{"formula": "high-Σ asymmetric grain boundary in fcc Cu (Σ75, 52.2°, planes (3 -4 0)/(2 -11 10)) with interstitial N", "case": "MLIP stability rank 2/90 (rank 1 most stable), solute coverage 1.04 atoms/nm²", "xc": "r²SCAN", "remark": "may depend on the cell's size", "smallest distance between an nitrogen atom and any copper atom [Å]": 1.96, "Bader-analysis charge state of the nitrogen solute (negative = electrons gained) [e]": -1.18, "V_Vor of solute N [Å^3]": 8.6}